DFT (PBEsol) gives W substituting for Mo (site 1 of 2) in MoN in P63/mmc (25% W) a density of electronic states g(E) within roughly 0.4 eV on either side of the Fermi level of 0.383 states/eV per atom.

DFT (PBEsol) predicts that a Cu2LaSi2(100) slab in I4/mmm (d_slab = 4.1 Å) has an avg. NN distance r_NN of 2.473 Å, a slab thickness between the outermost nuclei of 2.116 Å and a smallest interatomic separation of 2.343 Å.

DFT (PBEsol) gives a Si3C(11-20) slab in R3m (d_slab = 9.9 Å) an electron work function of 4.76 eV.

DFT (PBEsol) gives a slab model of the (111) surface of In2Au (roughly 11 Å in thickness, outermost In sites occupied by Si) an avg. NN distance r_NN of 2.788 Å, a thickness excluding van der Waals radii of 8.830 Å and a minimum distance d_min from a substitution site to any atom in the rest of the slab of 2.733 Å.

DFT (PBE) predicts that an Al5GaP2As4(010) slab in Cm (d_slab = 12.0 Å) has a specific surface energy of 0.80 J m⁻².

DFT-LDA gives substitutional zirconium on the hafnium site (Zr_Hf) in PdHfSi in Pnma (25% Zr doping) a calculated highest occupied to lowest unoccupied eigenvalue gap of 0.000 eV.

r2SCAN+D3(BJ) gives ordered GaP0.5As0.25Sb0.25 in R3m (remark: doubtful: it includes the strain energy of another functional's geometry) a heat of formation of -0.35 eV/atom.

PET-MAD-S 1.6 (machine-learned potential) gives ordered Hf0.25Ti0.75O2 in Amm2 a cell volume per atom of 11.0 Å3/atom.

DFT-LDA gives a wurtzite carborundum(10-10) slab (H-passivated thin film, t = 13.3 Å) an electron affinity (EA) of 2.61 eV.

r2SCAN meta-GGA gives an ordered Zr0.5Ti0.5O2(001) slab in P21 (d_slab = 5.1 Å) an electron affinity (EA) of 1.57 eV.

r2SCAN meta-GGA predicts that an ordered Ni2Ge0.5Si0.5(010) slab in Pmn21 (d_slab = 10.0 Å) has a density of electronic states g(E) within roughly 0.2 eV on either side of the Fermi level of 0.585 states/eV per atom.

DFT (PBEsol) gives an AlInS3(11-20) slab in R3c (d_slab = 9.4 Å) an ionization potential (IP) of 6.17 eV.